{"compound": "ThIn2N2", "space_group": "P3m1, No. 156", "method": "r2SCAN", "mean atomic volume [Å^3/atom]": 20.8}